compound & system & theory & remark & result \\
\hline
bare Ir(111) surface & N atom (in C6H18N3Ti; bonded to 2 C and Ti) of the adsorbed product of the step Ti(NMe2)4 → Ti(NMe2)3* + NMe2*, adsorption density 0.98 nm⁻² & r²SCAN ΔSCF on r²SCAN+rVV10 geometries & not checked against measurements; the product may have lower forms & initial-state part of the N 1s shift (relative to N bonded to 2 C and Ti in gaseous Ti(NMe2)4, after adding the adsorbate-free surface's work function) 2.28 eV \\
GaN & F-Be pair (Fᵢ–Be_Ga), charge 0, atom: N with 1 F at 1.54 Å and 3 Ga at 1.94 to 2.00 Å, 1.5 Å from the defect & r²SCAN ΔSCF & such values missed their lab check & initial-state contribution to the N 1s core-level shift relative to the perfect crystal 2.17 eV \\
bare InP(110) & N atom (in N2, which has no bond to the surface; bonded to N; one of 2 alike) of reacted N2O (split into N2 (with no bond to the surface) and O (on P)), coverage 0.68 per nm² & r²SCAN ΔSCF on r²SCAN+rVV10 geometries & not checked against measurements; other products may be lower & initial-state part of the N 1s XPS chemical shift relative to nitrogen bonded to one neighboring nitrogen in N₂O vapor 0.70 eV \\
bare Mo(110) & N atom (in C8H24N4Ta; bonded to 2 C and Ta; one of 2 alike) of reacted Ta(NMe2)5 (split into C8H24N4Ta (on Mo) and C2H6N (on Mo)), coverage 0.89 per nm² & r²SCAN ΔSCF on r²SCAN+rVV10 geometries & not checked against measurements; other products may be lower & initial-state part of the N 1s shift (relative to N bonded to 2 C and Ta in gaseous Ta(NMe2)5, a mean over 5 such atoms, after adding the adsorbate-free surface's work function) 1.51 eV \\